r2SCAN predicts that tetragonal AsOTiY [P4/nmm] has a magnitude of e²qQ/h at the O site of 0.279 MHz and a highest zero-field quadrupole resonance frequency of the O nuclei of 0.084 MHz.
r2SCAN gives Sr5ZnIn2 [Pbam] a magnitude of e²qQ/h at the In site of 177 MHz and a highest zero-field quadrupole resonance frequency of the In nuclei of 27.9 MHz.